{"compound": "Zn and Ti co-doped wurtzite AlN (16.7% and 16.7% of cation sites, respectively)", "system": "(0001) film, equibiaxial strain -3%, one SQS realization, cell contents Al32Zn8Ti8N48", "method": "r2SCAN+rVV10", "remark": "not checked against measurements", "static dielectric tensor component ε11 = ε22 at constant strain (3 ∥ c)": 9.54, "static relative permittivity εr along c at constant strain": 11.13}
{"compound": "Mo(C6H6)2 adsorbed on amorphous SiO2 with 2.1 OSiMe3 and 2.1 OH per nm²", "system": "coverage 0.69 per nm², intact", "method": "r2SCAN+rVV10", "remark": "one small patch, and a learned potential made the glass; the surface is metastable, as it has a lower form", "minimum nonbonded Mo(ads)···H(surf) distance [Å]": 2.81, "largest Mo-C bond length change upon adsorption [Å]": 0.039}
{"compound": "dissociative electron attachment to gas-phase Zn(SH)2 forming SH⁻ and Zn(SH)", "method": "r2SCAN-D4//ωB97X-D3(BJ)", "remark": "not checked against measurements", "0 K thermochemical limit for the reaction [eV]": 1.31}
{"compound": "monoclinic HfO2", "space_group": "P21/c", "system": "Ag_i center, ground-state structure at each charge state q", "method": "HSE", "remark": "not checked against measurements", "relaxation volume for q = +1, EF at the VBM [Å^3]": 11.1, "relaxation volume in charge state +1 with the Fermi level at the conduction band minimum [Å^3]": 11.1, "slope of defect formation energy vs. (001) biaxial tensile strain, charge state +1, Fermi level at VBM [meV/%]": -169, "linear coefficient of E_f(ε) for uniaxial stress in the [100] direction, ε > 0 in tension, charge state +1, εF at the VBM [meV/%]": -48}